* Ga2LaAg3O6 in C2/m: DFT (r2SCAN) electron effective mass 0.40 m_0